formula, system, functional, remark, result
SiCl2F2 adsorbed on the (110) facet of Mo3Si with Si as the terminating layer, -, optB88-vdW//rev-vdW-DF2, the same calculation in rev-vdW-DF2 missed its lab check on binding energies, "adsorption Gibbs free energy ΔG_ads(T, p) at T = 200 °C and p = 10 Pa, harmonic approximation 0.76 eV; adsorption Gibbs free energy ΔG_ads(T, p) at T = 300 °C and p = 10 Pa, harmonic approximation 1.00 eV; adsorption Gibbs free energy ΔG_ads(T, p) at T = 400 °C and p = 10 Pa, harmonic approximation 1.23 eV"
second transition state in the aqueous cleavage of the Si-O bond of Si(CH3)(OH)2-OH (a cluster model of a low-k organosilicate) by HF2⁻, "3 further explicit waters, etchant at 1 mol/L, associative path; at this point: 2 H transfers", ωB97M-V/SMD//B3LYP-D4, -, Wiberg bond order between the central Si and the leaving O 0.67; intrinsic atomic orbital partial charge on the central silicon atom 1.82 e; partial charge on the leaving oxygen from intrinsic atomic orbital analysis -0.89 e
bcc Mo(110) / 7.1 O atoms per nm² / bcc W(110) junction, "bottom-up layer order, up to 0.3% applied strain, close-packed rows parallel", r2SCAN + Landauer transport, this method missed its lab check on sharp joins of pure metals; an idealized interface, areal resistance 1.19 fΩ m²; mean electron reflectance for upward incidence from the lower Mo 61.4 %; mean reflection coefficient for electrons arriving from the top W layer 44.7 %; Landauer conductance divided by cross-sectional area 0.4459 ×10¹⁵ S/m²
amorphous Al2O3 with 7.2 F/nm², "ligand transfer F* + HCl → Cl* + HF, which hands Cl to a top Al atom (originally bonded to 2 O and 2 F), surface area of 1.11 nm² per cell", ωB97M-V//r2SCAN+rVV10, "not checked against measurements; one patch of a glass that a learned potential made; the surface is metastable, as it has a lower form", "initial-state adsorption energy E_ads (negative values indicate binding) -0.58 eV; overall reaction energy, separated reactants to separated products 0.21 eV; reaction energy from the separated reactants to the adsorbed products, before desorption -0.24 eV; desorption energy of the product molecule 0.45 eV"
the reaction Al(CH3)2Cl* + TiI4* → Al(CH3)2ClI* + TiI3* on Al-terminated Al3Ti(110), -, harmonic transition-state theory on optB88-vdW//rev-vdW-DF2, "the same calculation in rev-vdW-DF2 missed its lab check on barriers; an adsorbate has partly split; close to its periodic image, so may depend on the cell's size; only an estimate, as no saddle converged", "log10 of the forward rate coefficient in s⁻¹ per surface site at 200 °C, for unit coverages of the reactants 9.6; log10 of the forward rate coefficient in s⁻¹ per surface site at 300 °C, for unit coverages of the reactants 10.0; log10 of the forward rate coefficient in s⁻¹ per surface site at 400 °C, for unit coverages of the reactants 10.3"
Sn(NMe2)4 adsorbed on bare AlN(10-10), "intact molecule, surface coverage 0.59 nm^-2", ωB97M-V//r2SCAN+rVV10, "not checked against measurements; at best metastable, as a reacted form is lower in r2SCAN+rVV10", binding energy to the surface (negative if bound) -5.52 eV
the aqueous cleavage of the Si-Si bond of SiF3-SiH3 (a cluster model of silicon) by OH⁻, "3 further explicit waters, etchant at 1 mol/L, associative path", DLPNO-CCSD(T)/CBS//B3LYP-D4 plus ωB97M-V/SMD solvation, this method missed its lab check; the change with temperature is unreliable, per-bond log10 TST rate (rate in s⁻¹) for 1 M etchant at T = 80 °C 1.6
interstitial Tl in amorphous Si3N4, "q = +1, mean over supercells", DFT-r2SCAN, a learned potential made the glass; the guest binds to a flaw of the glass in some cells, Bader charge of Tl in the initial-state minimum before the hop 0.64 e; initial-state total magnetic moment for migration 0 μB; first-neighbor distance of Tl at the starting point of the migration path 2.50 Å; elastic strain energy of the glass network at the start of migration 0.36 eV
dissociation of TiI4* into TiI3* and I* on the Si-terminated C54 TiSi2(111) surface precovered with 10.3 Cl atoms/nm², in-plane cell area 1.36 nm², RPBE//rev-vdW-DF2, "the surface itself rearranges; the layer rearranges into a lower form than its reference; it may split as it lands; the layer has a lower arrangement that the search missed; counts from the reactant's rearranged layer; the top may be too high, as its layer is in a higher form than the reactant's; may include a further rebuilding of the surface; the reactant is unbound in this method, so this means little", activation barrier relative to the adsorbed reactant 1.81 eV
5-layer stack of WS2 in AbA BcB CbC BcB CbC stacking, "sites labeled bottom to top, uppercase for anions and lowercase for cations", HSE06 on r2SCAN+rVV10 geometries, not checked against measurements, change in average atomic-site electrostatic potential from layer 1 to layer 2 (numbered from the bottom up) -42.2 mV; change in average atomic-site electrostatic potential from layer 2 to layer 3 (numbered from the bottom up) -0.4 mV; change in average atomic-site electrostatic potential from layer 3 to layer 4 (numbered from the bottom up) -0.2 mV; change in average atomic-site electrostatic potential from layer 4 to layer 5 (numbered from the bottom up) -6.2 mV
gas-phase dissociative ionization e⁻ + AsMe2(NHMe) → AsMe2 + NHMe⁺ (rearranged) + 2 e⁻, -, CCSD(T)//ωB97X-D3(BJ), not checked against measurements, thermodynamic threshold energy at 0 K 8.67 eV
gas-phase ion-pair formation e⁻ + Nb(NtBu)H → NbH⁻ + NtBu⁺ (rearranged) + e⁻, -, r2SCAN-D4//ωB97X-D3(BJ), not checked against measurements; a ground state's spin is unsure, thermodynamic threshold energy at 0 K 10.62 eV
CHC/Al3Sc(111) with mixed Al/Sc termination, -, RPBE//rev-vdW-DF2, the same calculation in rev-vdW-DF2 missed its lab check, formation energy ΔEf with respect to gaseous CH4 and H2 3.71 eV
amorphous In-Ga-Zn-O (In:Ga:Zn = 1:1:2), "Ga atom (bonded to 4 O; 3.05 Å from the defect) at an O vacancy (charge 0; the missing O was bonded to 2 In and 2 Zn; nearest metals Zn at 1.7 Å, In at 2.2 Å, In at 2.6 Å, Zn at 3.0 Å and Ga at 3.1 Å)", DFT-r2SCAN, not checked against measurements; a learned potential made the glass; with the core hole its sign may differ, initial-state ΔBE(Ga 1s) vs. the Ga mean in the defect-free film -0.01 eV; initial-state Ga 1s core-level binding energy shift relative to the same atom in the defect-free structure 0.25 eV
amorphous HfO2 with 6.7 OH per nm², "reaction Zr(NMe2)4 → ZrC8H24N4(H)* (in which the surface's O-H bond parts, with what it took from the surface in brackets; Zr(NMe2)4 = tetrakis(dimethylamido)zirconium), 1.19 nm² cell", optB88-vdW//r2SCAN+rVV10, not checked against measurements; one patch of a glass that a learned potential made, reaction energy from the separated reactants to the adsorbed products -2.90 eV
wurtzite Al0.67Sc0.33N(0001) thin-film capacitor with its top and bottom Al(111) electrodes shorted together, "8 cation planes thick, ordered alloy with zigzag chains of the rarer cation, fcc Al strained to fit the film, abrupt single-domain model, with 1/3 F added for each outermost cation at its top interface, polarized toward the top interface", r2SCAN+rVV10, not checked against measurements; an electrode reconstructed, out-of-plane polarisation at the film centre normalised to the bulk value 98 %